Within r2SCAN, the (100) surface of Sr5CaZn6 (Cmmm) (8.0 Å film) is found to have a surface energy of 0.63 J/m².

diindium pentatelluride (C2/m) was studied in mBEEF, where its calculated widest gap near the Fermi level equals 0.847 eV and its calculated gap between filled and empty levels equals 0.847 eV.

Within LDA, the (100) surface of YTiIr2Al (I-4m2) (4.0 Å film) is found to have a work function of 3.48 eV.

elemental tantalum(001) surface (Im3̄m) (8.2 Å thick film) was studied in HSE06, where its density of states within about 0.2 eV of the Fermi level equals 0.634 states/eV per atom.

Within PBEsol, the (001) surface of ScIrGa (Pnma) (11.2 Å film) is found to have a surface energy of 2.06 J/m².

Within BEEF-vdW, Ca substituting for Nd in NdNi2P2 (I4/mmm) (1 in 5) is found to have a density of states within about 0.4 eV of the Fermi level of 0.855 states/eV per atom, a spin polarisation near the Fermi level of 47.35 %, a net spin moment of the cell of 13.05 μB and a largest spin moment on one atom of 3.015 μB.

Within HSE06, CaZnAs(110) surface (C2/m) (11.6 Å thick film) is found to have a calculated smallest direct gap of 0.728 eV.

Within r²SCAN+rVV10, TiFeO₄ (I4̄m2) is found to have a density of states within about 0.4 eV of the Fermi level of 0.154 states/eV per atom, a spin polarisation near the Fermi level of 48.74 % and a largest spin moment on one atom of 3.358 μB.

Within HSE06, the point defect B_{Te} in NaCl-type gallium monotelluride (site fraction 1/16) is found to have a density of states within about 0.4 eV of the Fermi level of 0.312 states/eV per atom.

Within TM, Y₃Sc₂InN₆(100) surface (C2/m) (15.0 Å thick film) is found to have an electron affinity of 2.86 eV.

Within r2SCAN, AgBSe₂ (I4̄2d) is found to have an electron effective mass of 0.22 electron masses.

Within HSE06, La₃Cu(100) surface (Pnma) (3.5 Å thick film) (remark: doubtful: it includes the strain energy of another functional's geometry) is found to have a surface energy of 0.96 J/m².